Experimentally, unstrained InS (orthorhombic, Pnnm) has an electron mass of 0.4 m_e. At the GLLB-SC level, InS (space group Pnnm) (+4.5% shear strain between [010] and [001]) shows a m_e* of 0.39 m₀.

According to HSE, InGa3Al3As7 (space group R3m) ((0001) in-plane biaxial strain of -2.25%, no out-of-plane cell relaxation) has a m_e* of 0.10 m₀.